DFT results

1. PdSi (Pnma), MnP-type structure, axes b < a < c, in shear on (101) along [010], other stresses relaxed: RPBE true shear stress (at 14.9% shear strain) 8.41 GPa, true shear stress (at 15.8% shear strain) 8.24 GPa, true shear stress (at 17.5% shear strain) 6.82 GPa